Calculated properties

Task: estimate the PBEsol on HSE06 geometries result for technetium incorporated on the gallium sublattice in ZnGaInO4 (P2/m) (Ga and Zn ordered in rows, charge +3, spin 1/2, about Cs symmetry, nucleus: Zn with 4 O at 1.91 to 2.07 Å, 3.34 Å from the atom with the most spin, mean of 2 alike) (remark: the isotropic part lacks core polarization).
Answer: isotropic part of the zinc-67 hyperfine coupling 1.93 MHz and ⁶⁷Zn dipolar hyperfine coupling T (A∥ = a_iso + 2T) 0.13 MHz